Formula & Symmetry & System & Method & Remark & Result & experiment \\
\hline
Ti2TaNb3 & P3m1 & - & r2SCAN+D3(BJ)+SOC & - & atomic volume 17.4 Å3/atom & - \\
Cs3LaSc2S6 & Cm & - & HSE06 hybrid DFT & - & computed smallest direct gap 3.413 eV & - \\
PoAlGaS4 & I-4, no. 82 & - & r2SCAN+D4 & without LO-TO splitting & highest-frequency Γ mode without LO–TO splitting 479 1/cm & - \\
MgRuIrGe & F-43m, no. 216 & - & DFT (PBEsol) & without LO-TO splitting & highest-frequency Γ mode without LO–TO splitting 351 1/cm & - \\
ordered Ti0.25Zr0.75Se0.25Te1.75 & Pm, no. 6 & - & HSE06+D3(BJ) & - & formation energy per atom -1.04 eV atom⁻¹ & - \\
Ba2AlTaO6 & Fm-3m, no. 225 & 8 GPa & HSE06 hybrid DFT & - & computed smallest direct gap 5.240 eV & - \\
ScTaN2O & Ima2, no. 46 & - & SG4 & - & reciprocal of the direction-averaged inverse hole effective mass 0.388 m_e & - \\
L12 TiIr3 & Pm-3m & - & optB88-vdW & - & lowest optical phonon frequency at Γ (imaginary shown as negative) 122.2 1/cm & - \\
Na2Li2BaP2 & R-3m & - & r2SCAN meta-GGA & - & atomic volume 22.4 Å3/atom & - \\
MgPb2SnTeS3 & Pm, no. 6 & - & HSE06 hybrid DFT & - & reciprocal of the direction-averaged inverse hole effective mass 0.213 m_e; mixing energy relative to MgPb2SnTe4 and MgPb2SnS4 in the P2/m structure 16.21 meV/atom & - \\
CsBr & P63/mmc & - & DFT (PBEsol) & - & static dielectric constant 5.5 & CsBr (CsCl type, Pm-3m): static permittivity 6.51 \\
Sr2CdH6 & Fm-3m, no. 225 & in the Ba2CdH6 lattice & DFT (PBEsol) & - & lowest optical phonon frequency at Γ (imaginary shown as negative) -420.0 1/cm; birefringence (n_e − n_o) 0.000 & - \\
PdPtTe2 & C2/m & - & optB88-vdW & - & electronic DOS in a window of about ±0.4 eV centered on the Fermi energy 0.565 states/eV per atom; maximum phonon frequency at Γ (simulation cell) 154.6 1/cm & - \\
KCuAl2Se4 & I-4 & - & HSE06 hybrid DFT & - & atomic volume 25.7 Å3/atom & - \\
SrLaAg2Ge2 & P-3m1, no. 164 & - & r2SCAN meta-GGA & - & lattice constant a 4.491 Å; lattice constant c 8.587 Å; ρ 6.503 g/cm³; mean nearest-neighbour distance 2.838 Å & - \\
Ti5WAu2 & P-4m2, no. 115 & - & mBEEF & - & atomic volume 16.0 Å3/atom & - \\
HfPdGa2 & P4/mmm & - & HSE06 hybrid DFT & - & lowest optical phonon frequency at Γ (imaginary shown as negative) 95.23 1/cm & - \\
ZrVMo & Imma, no. 74 & - & DFT (PBEsol) & - & λ_ep 0.500; electron mean free path λ (300 K) 3.527 nm & - \\
BaPdCdGa & R3m & +2% uniaxial strain along [0001], other dimensions held & r2SCAN meta-GGA & without LO-TO splitting & highest-frequency Γ mode without LO–TO splitting 164 1/cm & - \\
Hg5Zn2Te7 & I-4m2, no. 119 & - & Stillinger-Weber (force field) & - & C44 17.60 GPa; ν (Hill average) 0.345; v_L (polycrystal) 2.967 km/s; polycrystalline transverse sound velocity 1.444 km/s; θ_D from elastic constants 152.0 K & - \\
ZrHf2S2Se4 & P-3m1 & - & AK13 & - & electron band mass 0.63 m_e & - \\
SnWS2Te2 & P3m1, no. 156 & - & vdW-DF2 & doubtful & electronic DOS in a window of about ±0.2 eV centered on the Fermi energy 0.439 states/eV per atom & - \\
CsAu2RhCl6 & R-3, no. 148 & 6 GPa & HSE06 hybrid DFT & - & computed smallest direct gap 2.806 eV & - \\
ordered MgS0.2Se0.8 & R3m, no. 160 & - & r2SCAN-L & - & electron band mass 0.23 m_e & - \\